DFT results

| Crystal | Symmetry | Theory | Remark | Energy relative to the Pccn structure [meV/atom] |
|---|---|---|---|---|
| hexagonal LiMnF₃ | P6₃22, no. 182 | WC | not the ground state; doubtful: it includes the strain energy of another functional's geometry | -3.58 |